DFT results

Compound; Symmetry; System; Method; Isotropic ¹³C hyperfine coupling constant [MHz]; Axial component b of the carbon-13 hyperfine tensor (A∥ = a + 2b) [MHz]; net spin within the atom's Voronoi cell [electrons]
4H-SiC; P63mc; Al on Si's site next to B on Si's site, 4H polytype, charge -1, spin 1/2, on the hexagonal site of Si and the quasi-cubic site of Si, about Cs symmetry, nucleus: C with 4 Si at 1.88 to 1.90 Å, 2.94 Å from the atom with the most spin, mean of 2 alike; PBEsol on HSE06 geometries; 11.7; 5.50; 0.051
C; Fd-3m; Ge–vacancy pair (GeC–VC), charge -1, spin 1/2, about C2h symmetry, nucleus: C with 3 C at 1.51 to 1.54 Å and 1 Ge at 2.00 Å, 2.74 Å from the atom with the most spin, mean of 2 alike; DD-PBE0 on HSE06 geometries; -12.0; -1.03; -0.010